First-principles data

According to DFT-PBEsol, ordered Cs0.5Rb0.5Au (space group Amm2) has a bulk modulus of 16 GPa.
At the EAM (force field) level, Fe2Co2Al (space group R-3m) shows a bulk modulus of 152 GPa.
At the SevenNet-l3i5 (machine-learned potential) level, Mn3Fe4 (space group I4mm) shows a bulk modulus of 321 GPa.
At the DFT-PBEsol level, Y4Ni6TlInGe8 (space group I-42m) shows a bulk modulus of 114 GPa.
At the DFT-PBEsol level, IrIn2 (space group I4/mcm) shows a bulk modulus of 115 GPa.
According to MACE-MPA-0 (machine-learned potential), CaRuGa2 (space group Pnma) has a bulk modulus of 83 GPa.
At the DFT-PBEsol level, ordered Cd0.2Zn0.8Te (space group Cm) shows a bulk modulus of 48 GPa.
At the PET-OMAD-S (machine-learned potential) level, NbRu5Si4 (space group P4/mmm) shows a bulk modulus of 243 GPa.
At the DFT (r2SCAN) level, PdPt3Cu2Al2 (space group Fmm2) shows a bulk modulus of 205 GPa.
At the PET-OMat-S (machine-learned potential) level, ordered PdIn0.5Al0.5 (space group P4/mmm) shows a bulk modulus of 119 GPa.
According to hybrid DFT (HSE06), La2Y2PtCu3 (space group Pmm2) has a bulk modulus of 63 GPa.
According to MACE-MPA-0 (machine-learned potential), La2Pd6Ga (space group C2/m) has a bulk modulus of 99 GPa.
According to SevenNet-0 (machine-learned potential), Mg11YCu (space group C2/m) has a bulk modulus of 40 GPa.
According to PET-OMat-S (machine-learned potential), LaUW2B8 (space group Amm2) has a bulk modulus of 220 GPa.
According to MACE-MPA-0 (machine-learned potential), SrCaRhAgN (space group Pmmm) has a bulk modulus of 54 GPa.
According to DFT-PBEsol, ordered Hf3.5Zr0.5SiC2 (space group Cm) has a bulk modulus of 184 GPa.
At the MACE-MPA-0 (machine-learned potential) level, Rb2LaOsO6 (space group Fm-3m) shows a bulk modulus of 102 GPa.
At the PET-OMat-S (machine-learned potential) level, SrMgAg2Ga2 (space group P-3m1) shows a bulk modulus of 47 GPa.
According to DFT-PBEsol, Nb2Ru (space group P-3m1) has a bulk modulus of 236 GPa.
At the MACE-MPA-0 (machine-learned potential) level, ScCu4P2 (space group R-3m) shows a bulk modulus of 114 GPa.
According to DFT-PBEsol, BaPtTe (space group P63/mmc) has a bulk modulus of 65 GPa.
According to DFT-PBEsol, Sc2MnRh3 (space group P-3m1) has a bulk modulus of 165 GPa.
According to DFT-PBEsol, V2Co5Ni (space group I4/mmm) has a bulk modulus of 262 GPa.
According to MACE-MPA-0 (machine-learned potential), Fe2Pt2Pd5 (space group C2/m) has a bulk modulus of 181 GPa.
At the DFT-PBEsol level, La6AgAu3 (space group Amm2) shows a bulk modulus of 49 GPa.
According to MACE-MPA-0 (machine-learned potential), Au2CdO4 (space group I41/a) has a bulk modulus of 102 GPa.
At the PET-OMAD-S (machine-learned potential) level, Au3SnSb2 (space group Fmmm) shows a bulk modulus of 86 GPa.
According to MACE-MPA-0 (machine-learned potential), Ag2CuIn4 (space group C2/m) has a bulk modulus of 51 GPa.
At the CAM-B3LYP level, Li2MgCoF6 (space group R3) shows a bulk modulus of 82 GPa.
According to DFT-PBEsol, BaAgAsTe3 (space group P21/m) has a bulk modulus of 33 GPa.
At the r2SCAN+D3(BJ) level, Ga2Te5 (space group C2/m) shows a bulk modulus of 20 GPa.
According to DFT-PBEsol, Hf2Zr2NbN5 (space group I4mm) has a bulk modulus of 284 GPa.